{"formula": "H_i in a-InGaZnO4 (quench rate 270 K/ps)", "xc": "HISS", "remark": "a learned potential made the glass; not checked against measurements", "standard deviation over sites of the (+1/-1) transition level (only hydride configurations counted for charge -1) [eV]": 0.20}
{"formula": "N_O in amorphous In-Ga-Zn-O (In:Ga:Zn = 5:1:6)", "xc": "HISS", "remark": "a learned potential made the glass; not checked against measurements, and a related check on crystals missed", "standard deviation of the (+1/-1) charge transition level over sites [eV]": 0.35, "SD over sites of the (+1/-1) CTL above the VBM [eV]": 0.36}
{"formula": "interstitial hydrogen in amorphous gallium zinc oxide (Ga:Zn = 1:5)", "xc": "HSE06", "remark": "a learned potential made the glass; not checked against measurements; the RPA puts such levels lower in energy; some of its traps are shallow in r2SCAN, and may ionise in a larger cell", "standard deviation of the (+1/-1) charge transition level over sites [eV]": 0.20, "SD of the (+1/-1) CTL over sites, with any downhill hop taken in both charge states [eV]": 0.20}
{"formula": "V_O defect in amorphous In-Zn oxide, In/Zn = 1/1", "xc": "HSE06 (relaxed in HSE06)", "remark": "a learned potential made the glass; not checked against measurements; the RPA puts such levels lower in energy; leaves out sites that trap nothing; some of its traps are shallow in r2SCAN, and may ionise in a larger cell", "standard deviation of the (+2/0) charge transition level over sites [eV]": 0.36, "SD of the (+2/0) CTL over sites, with any downhill hop taken in both charge states [eV]": 0.31, "std. dev. over sites of the (+2/0) charge-state transition level, both charges at a fixed site [eV]": 0.27}
{"formula": "F on O's site in amorphous In-Zn oxide (In:Zn = 5:1)", "xc": "HSE06", "remark": "a learned potential made the glass; not checked against measurements; some sites trap no further electrons; some of its traps are shallow in r2SCAN, and may ionise in a larger cell", "standard deviation of the (+1/-1) charge transition level over sites [eV]": 0.34}
{"formula": "an O vacancy holding one H in amorphous Ga-Zn oxide (Ga:Zn = 2:1)", "xc": "DD-PBE0", "remark": "a learned potential made the glass; not checked against measurements; some of its traps are shallow in r2SCAN, and may ionise in a larger cell", "standard deviation of the (+1/-1) charge transition level over sites [eV]": 0.28, "SD of the (+1/-1) CTL over sites, with any downhill hop taken in both charge states [eV]": 0.26}
{"formula": "one H trapped in an O vacancy in amorphous Ga2O3", "xc": "HSE06 (relaxed in HSE06)", "remark": "a learned potential made the glass; not checked against measurements; the RPA puts such levels lower in energy", "standard deviation of the (+1/-1) charge transition level over sites [eV]": 0.29, "SD of the (+1/-1) CTL over sites, with any downhill hop taken in both charge states [eV]": 0.24}
{"formula": "interstitial H in amorphous Ga-Zn oxide (Ga:Zn = 1:2)", "xc": "HISS", "remark": "a learned potential made the glass; not checked against measurements; some of its traps are shallow in r2SCAN, and may ionise in a larger cell", "standard deviation of the (+1/-1) charge transition level over sites [eV]": 0.16, "SD of the (+1/-1) CTL over sites, with any downhill hop taken in both charge states [eV]": 0.18}
{"formula": "H_i in a-In-Ga-Zn-O (In:Ga:Zn = 3:2:1)", "xc": "HISS", "remark": "a learned potential made the glass; not checked against measurements; some of its traps are shallow in r2SCAN, and may ionise in a larger cell", "standard deviation of the (+1/-1) charge transition level over sites [eV]": 0.20, "SD of the (+1/-1) CTL over sites, with any downhill hop taken in both charge states [eV]": 0.19}
{"formula": "N_O in amorphous In-Ga-Zn-O (In:Ga:Zn = 4:2:3)", "xc": "HSE06 (relaxed in HSE06)", "remark": "a learned potential made the glass; not checked against measurements, and a related check on crystals missed", "standard deviation of the (+1/-1) charge transition level over sites [eV]": 0.18, "standard deviation of the (+1/0) charge transition level over sites [eV]": 0.22, "standard deviation of the (0/-1) charge transition level over sites [eV]": 0.37, "SD over sites of the (+1/-1) CTL above the VBM [eV]": 0.20, "SD over sites of the (+1/0) CTL above the VBM [eV]": 0.23, "SD over sites of the (0/-1) CTL above the VBM [eV]": 0.38}
{"formula": "O_i in a-In-Ga-Zn-O (In:Ga:Zn = 1:1:4)", "xc": "HSE06 (relaxed in HSE06)", "remark": "a learned potential made the glass; not checked against measurements, and a related check on crystals missed", "standard deviation of the (0/-2) charge transition level over sites [eV]": 0.26, "standard deviation of the (0/-1) charge transition level over sites [eV]": 0.35, "SD over sites of the (0/-2) CTL above the VBM [eV]": 0.25, "SD over sites of the (0/-1) CTL above the VBM [eV]": 0.34, "standard deviation of the (-1/-2) charge transition level over sites [eV]": 0.27, "SD over sites of the (-1/-2) CTL above the VBM [eV]": 0.28}
{"formula": "interstitial hydrogen in amorphous indium gallium oxide (In:Ga = 1:1)", "xc": "DD-PBE0", "remark": "a learned potential made the glass; not checked against measurements", "standard deviation over sites of the (+1/-1) transition level (only hydride configurations counted for charge -1) [eV]": 0.16}
{"formula": "H_O in a-InZnO (In:Zn = 2:1)", "xc": "DD-PBE0", "remark": "a learned potential made the glass; not checked against measurements; leaves out sites that trap nothing; some of its traps are shallow in r2SCAN, and may ionise in a larger cell", "standard deviation of the (+1/-1) charge transition level over sites [eV]": 0.34, "SD of the (+1/-1) CTL over sites, with any downhill hop taken in both charge states [eV]": 0.32}
{"formula": "substitutional N on the O site in amorphous In-Zn-O (In:Zn = 1:2)", "xc": "DD-PBE0", "remark": "a learned potential made the glass; not checked against measurements, and a related check on crystals missed", "standard deviation of the (+1/-1) charge transition level over sites [eV]": 0.19, "SD over sites of the (+1/-1) CTL above the VBM [eV]": 0.23}
{"formula": "H_O in a-InZnO (In:Zn = 1:3)", "xc": "DD-PBE0", "remark": "a learned potential made the glass; not checked against measurements; some of its traps are shallow in r2SCAN, and may ionise in a larger cell", "standard deviation of the (+1/-1) charge transition level over sites [eV]": 0.26, "SD of the (+1/-1) CTL over sites, with any downhill hop taken in both charge states [eV]": 0.27}
{"formula": "Cl_O in amorphous In-Ga-Zn-O (In:Ga:Zn = 3:1:1)", "xc": "HSE06 (relaxed in HSE06)", "remark": "a learned potential made the glass; not checked against measurements; some sites trap no further electrons; some of its traps are shallow in r2SCAN, and may ionise in a larger cell", "standard deviation of the (+1/-1) charge transition level over sites [eV]": 0.36}